Relaxed structures from a DFT study of an adlayer of atomic C on Si-terminated HfSi(210) (axes b < c < a)

They can include metastable forms and reference structures, such as a clean host or a free molecule. Learned potentials proposed many of the starting structures, and made any amorphous part.

A slab (24 Hf and 24 Si atoms), relaxed in rev-vdW-DF2 with the first 20 atoms held:
48
Lattice="11.48 0 0 -4.7718 9.3161 0 0 0 20" pbc="T T F"
Si 0.788 1.233 6
Si 4.815 4.577 6
Si -1.598 5.891 6
Si 2.429 9.235 6
Hf 9.566 1.217 6.156
Hf 3.223 2.393 6.156
Hf 7.18 5.875 6.156
Hf 0.837 7.051 6.156
Hf 6.514 2.595 6.669
Hf 0.172 3.771 6.669
Hf 4.129 7.253 6.669
Hf -2.214 8.428 6.669
Si 4.923 0.411 6.825
Si 8.95 3.754 6.825
Si 2.537 5.069 6.825
Si 6.564 8.412 6.825
Si 2.329 3.303 8.543
Si 7.395 4.618 8.543
Si -0.057 7.961 8.543
Si 5.009 9.276 8.543
Hf 0.739 1.107 8.763
Hf 4.685 4.614 8.755
Hf -1.647 5.765 8.764
Hf 2.299 9.271 8.755
Hf 4.029 1.338 9.241
Hf 1.643 5.996 9.241
Hf 9.178 2.486 9.251
Hf 6.792 7.144 9.251
Si 6.452 2.529 9.357
Si 0.08 3.756 9.353
Si 4.065 7.187 9.356
Si -2.306 8.415 9.353
Hf 2.237 3.332 11.182
Hf 7.367 4.528 11.188
Hf -0.149 7.99 11.182
Hf 4.981 9.186 11.188
Si -0.152 2.074 11.359
Si 4.946 3.32 11.356
Si -2.537 6.732 11.36
Si 2.56 7.978 11.357
Hf 1.59 0.085 11.63
Hf 6.739 1.243 11.624
Hf -0.796 4.743 11.63
Hf 4.353 5.901 11.624
Si 3.99 1.188 12.059
Si 9.034 2.544 12.063
Si 1.605 5.846 12.058
Si 6.649 7.202 12.063
